Computed values

InGaZnO<sub>4</sub> (amorphous, quench rate = 3 K/ps), Ga atom (bonded to 4 O; 3.91 Å from the defect) at an O vacancy holding one H (charge -1; as H on metal; the missing O was bonded to 1 In and 2 Ga; nearest metals Ga at 1.6 Å, In at 1.6 Å, Ga at 2.2 Å, In at 3.1 Å and Ga at 3.6 Å) / LAK on r2SCAN geometries (remark: such values missed their lab check; a learned potential made the glass; metals trap two of the electrons, and in HSE06 such forms are almost never as stable as charge +1) / nuclear quadrupole coupling constant C_Q of ⁷¹Ga 26.2 MHz